Computed values

Task: estimate the LDA result for the (101) surface plane of tetragonal thallium selenide (TlSe) (I4/mcm, no. 140) (10.3 Å thin film).
Answer: specific surface energy 0.44 J/m^2

Task: estimate the PBE result for trigonal ordered Cd₀.₅Zn₀.₅Se₀.₅Te₀.₅ (112̄0) (P3m1, no. 156) (8.7 Å thin film).
Answer: specific surface energy 0.21 J/m^2